First-principles data

- face-centered tetragonal indium, +1% uniaxial strain along [001]: AM05 reflectivity R(λ = 589 nm) 88.26 %, refractive index at a wavelength of 589 nm 1.145, imaginary part of the refractive index at 589 nm 5.868, refractive index at a wavelength of 193 nm 0.121, imaginary part of the refractive index at 193 nm 1.747 [experiment: unstrained In (I4/mmm): refractive index 2.31 (at 1560 nm, 298 K)]
- Ga₆As₃P₂Sb (Cm), +3% uniaxial strain along [001]: PBEsol reflectivity R(λ = 589 nm) 43.96 %, refractive index at a wavelength of 193 nm 0.991, imaginary part of the refractive index at 193 nm 2.484
- PtPd₂Ti₃Ge₂Si (Amm2): PBEsol reflectivity R(λ = 589 nm) 47.30 %, refractive index at a wavelength of 589 nm 3.727, imaginary part of the refractive index at 589 nm 2.438, refractive index at a wavelength of 193 nm 1.639, imaginary part of the refractive index at 193 nm 2.132
- BiNiRhSrSb (P4/nmm): PBEsol reflectivity R(λ = 589 nm) 40.58 %, refractive index at a wavelength of 589 nm 2.265, imaginary part of the refractive index at 589 nm 2.142, refractive index at a wavelength of 193 nm 1.520, imaginary part of the refractive index at 193 nm 2.070
- Mg₄ZrAg₅ intermetallic (P4/mmm): PBEsol reflectivity R(λ = 589 nm) 70.22 %, refractive index at a wavelength of 589 nm 1.743, imaginary part of the refractive index at 589 nm 3.986, refractive index at a wavelength of 193 nm 0.825, imaginary part of the refractive index at 193 nm 1.400
- Cd₄CsN₂As (P4/mmm): PBEsol reflectivity R(λ = 589 nm) 36.56 %, refractive index at a wavelength of 589 nm 3.533, imaginary part of the refractive index at 589 nm 1.315, refractive index at a wavelength of 193 nm 1.287, imaginary part of the refractive index at 193 nm 1.646
- Ta2MoWCo8 (P-4m2): r2SCAN (remark: doubtful: two programs disagree under PBEsol) reflectivity R(λ = 589 nm) 62.58 %, imaginary part of the refractive index at 589 nm 3.845, imaginary part of the refractive index at 193 nm 2.506
- Ta₂Mo₅ intermetallic (R-3m): LDA reflectivity R(λ = 589 nm) 60.38 %, refractive index at a wavelength of 589 nm 3.832, imaginary part of the refractive index at 589 nm 3.917, refractive index at a wavelength of 193 nm 0.962, imaginary part of the refractive index at 193 nm 2.966